Computed values

Compound	Symmetry	System	Theory	Remark	Result
TaAs	I4_1md, no. 109	free-standing (001) slab, 0.59 nm thick,, asymmetric slab of 4 atomic layers, ordered O adlayer (8.4 atoms/nm²) on the Ta-terminated top surface, 300 K, transport along the higher-conductivity in-plane <100> direction	PBEsol + non-self-consistent spin-orbit coupling on rescaled r2SCAN geometries	not checked against measurements	width-normalized ballistic conductance 4.28 G₀/nm; area-specific ballistic conductance G_bal/A 0.570 ×10¹⁵ S/m²; ballistic G/A as a fraction of the bulk value 17.3; conductivity relative to bulk at the same constant relaxation time 24.2
Al diffusion along the coincidence interface of Ru(0001) with Ta-terminated WC-type TaN(0001)	-	16:13 heterointerface supercell, azimuthal angle 13.9°, misfit strain of 2.2% and 2.2% accommodated in TaN	DFT-PBEsol	the same calculation in r2SCAN missed its lab check; an idealized interface	substitutional Al energy relative to the most stable Al site there 0.00 eV; energy difference between the substitutional Al–vacancy pair on Ru sites and the most stable state of Al there 1.43 eV
α-cristobalite SiO2(101) with 4.9 single silanols per nm²	-	reaction O-Hf(NEtMe)3* + AcOH → O-Hf(NEtMe)2(OAc)* + HNEtMe (co-reactant's ligand exchange; following O-H* + Hf(NEtMe)4 → O-Hf(NEtMe)3* + HNEtMe; the grafted Hf is bonded to one O and one OH of the surface), 1.63 nm² cell	rev-vdW-DF2//r2SCAN+rVV10	r2SCAN+rVV10 missed its lab check on barriers; a higher saddle may lie on the way; a lower path may exist; the saddle may be that of another motion	activation energy from the adsorbed state 0.78 eV
F diffusion along the Σ7 (21-30)[0001] symmetric tilt grain boundary in hcp Ru	-	-	RPBE	the same calculation in r2SCAN missed its lab check	activation energy for diffusion along [0001] (including any defect formation energy) 0.76 eV; activation energy for diffusion along [4-510] (including any defect formation energy) 2.82 eV; activation energy in the easiest direction minus the bulk value -1.19 eV; Qgb − Qv + E_seg (minimum over directions, E_seg < 0 for segregation) -3.19 eV
clean AlN(10-10) slab	-	surface Al atom (bonded to 3 N, and to N of the adsorbate; 0.1 Å above the adsorbate-free surface's top heavy atom) beside intact adsorbed SiH3(NMe2), 1.08 nm⁻² coverage	HSE06 ΔSCF on r2SCAN+rVV10 geometries	its lab check passed, but had no case like this; its calibration, in a metal, may not carry over; at best metastable, as a reacted form is lower	BE(Al 2p3/2) relative to E_vac of the surface prior to adsorption (single-line experimental calibration) 77.83 eV
HfZrO4	Pc	Si on Hf's site next to W on Hf's site, polar orthorhombic phase, Hf and Zr in alternate (001) planes, charge -1, spin 3/2, about C1 symmetry, nucleus: Zr with 7 O at 2.06 to 2.30 Å, 3.34 Å from the atom with the most spin	PBEsol on HSE06 geometries	-	integrated spin magnetization in the atom's Voronoi volume 0.026 electrons
ZrN	Fm-3m, no. 225	vacancy-assisted Ca migration, substitutional on the Zr site, paired with V_Zr	RPBE on r2SCAN geometries	not checked against measurements	solute–vacancy binding energy (positive = attractive) 0.03 eV
beta-Ga2O3	C2/m, no. 12	S replacing O (S_O), threefold-coordinated O site with two octahedral Ga neighbors, charge state +2, S relaxed off-site, no free-carrier scattering, 1×10²⁰ defects/cm³	HSE06 (partly with r2SCAN force constants) + T-matrix and Boltzmann transport	the same calculation in r2SCAN missed its lab check on dopants that give free carriers; the defect's scattering is probably a little low	average phonon-defect relaxation rate 1/τ at 1.5 THz, force-constant change only 4.9 ns⁻¹; average phonon-defect relaxation rate 1/τ at 2 THz, force-constant change only 22 ns⁻¹; average phonon-defect relaxation rate 1/τ at 3 THz, force-constant change only 100 ns⁻¹; average phonon-defect relaxation rate 1/τ at 4 THz, force-constant change only 130 ns⁻¹; average phonon-defect relaxation rate 1/τ at 6 THz, force-constant change only 130 ns⁻¹
SiMe3Cl adsorbed on hydroxylated monoclinic ZrO2(001), with 7.5 bridging OH per nm²	-	coverage 0.93 per nm², reacted: split into SiC3H9 (on O) and Cl (on Zr), 1 Si-Cl bond opened	RPBE-D3//r2SCAN+rVV10	not checked against measurements; other products may be lower	reactive adsorption energy E_ads vs. gas-phase adsorbate (more negative = stronger binding) -0.88 eV
iridium(111) carrying a quarter monolayer of oxygen in fcc hollows, (2×2)	-	band of the skeletal bend at CH bonded to two C and Ru (mixed with the bend of CH bonded to two C and Ru; the 2nd highest in wavenumber of 3 such; one mode per cell) at the reacting site after the step Ru(EtCp)2 → C14H17Ru* + H* (Ru(EtCp)2 dissociates at a C-H bond of an ethyl's CH3), 1.0 nm² per periodic cell	rev-vdW-DF2	not checked against measurements; the product may have lower forms	integrated IR absorption intensity per cell, polarised along the surface normal 0.0 km/mol
acetic acid adsorbed on GaN(10-10), with one F on each top Ga and one H on each top N	-	coverage 1.01 per nm², intact	r2SCAN+rVV10	-	shortest hydrogen bond donated by the adsorbate's O-H group, H···F distance 1.69 Å; largest C-O bond length change upon adsorption -0.038 Å; largest O-H bond length change upon adsorption 0.017 Å; largest-magnitude change in C-C bond length on adsorption (signed) -0.007 Å
interstitial O in amorphous InGaZnO4	-	at a site where it rests at charge 0 as a peroxide ion, with O bonded to Ga at 1.95 Å, Ga at 2.16 Å, and O bonded to Zn at 1.99 Å, Ga at 2.03 Å, Fermi level at the conduction band minimum, against ½O2	DD-PBE0	a learned potential made the glass; not checked against measurements, and a related check on crystals missed; one site in one model; includes a lasting rearrangement of the glass	formation energy at charge -2 -1.60 eV
amorphous multicomponent oxide with In, Ga and Zn cations in a mole ratio of 2:1:2	-	O atom (bonded to 1 In, 1 Ga and 1 Zn; 2.73 Å from the defect) at an O vacancy (charge 0; the missing O was bonded to 1 In, 1 Ga and 1 Zn; nearest metals Ga at 1.7 Å, Zn at 1.8 Å, Zn at 2.6 Å, In at 2.9 Å and Ga at 3.7 Å)	HSE06 on r2SCAN geometries	such values missed their lab check; a learned potential made the glass	¹⁷O QCC (C_Q) 5.70 MHz
monoclinic HfO2	P21/c	C on O's site next to Y on Hf's site, charge 0, spin 1/2, on the O site with 3 Hf at a mean 2.08 Å, about C1 symmetry, nucleus: O with 1 C at 1.47 Å and 3 Hf at 2.22 Å, 1.47 Å from the atom with the most spin	PBEsol on HSE06 geometries	-	isotropic hyperfine parameter a for ¹⁷O -4.38 MHz; ¹⁷O dipolar hyperfine coupling T (A∥ = a_iso + 2T) -11.5 MHz; ¹⁷O CQ -6.99 MHz; integrated spin magnetization in the atom's Voronoi volume 0.072 electrons
initially bare TiN(100), after adding 8.4 O per nm²	-	one impact of a neutral 25 eV Ar atom, incident along the normal, aimed at a point 0.1 Å from the highest Ti atom, on a line that passes 0.10 Å from Ti at the top and 1.90 Å from O 0.2 Å above the top, slab at 0 K	r2SCAN molecular dynamics	one trajectory, not a mean	final kinetic energy of the remaining atoms after 285 fs 7.05 eV; potential-energy increase ΔEp in the final frame, at 285 fs 7.38 eV; cumulative energy removed by heat-bath damping at the end of the run (t = 285 fs) 7.92 eV
(0001)-oriented wurtzite-phase ZnO, surface-hydroxylated to 5.6 bridging OH groups/nm²	-	Si atom (in SiH3; bonded to 3 H, and to O of the surface) of the adsorbed product of the step O-H* + SiH3(NiPr2) → O-SiH3* + HNiPr2, 0.92 nm⁻² coverage	r2SCAN ΔSCF on r2SCAN+rVV10 geometries	not checked against measurements; the slab has an unscreened polarization field; the product may have lower forms	Si 2p3/2 core-level shift with respect to gaseous SiH3(NiPr2) (its Si bound to 3 H and N) -1.79 eV; initial-state term of the Si 2p3/2 core-level shift versus Si with 3 H and N neighbours in SiH3(NiPr2) vapour -0.76 eV; final-state part of the Si 2p3/2 binding-energy shift vs. Si bonded to 3 H and N in gas-phase SiH3(NiPr2) -1.03 eV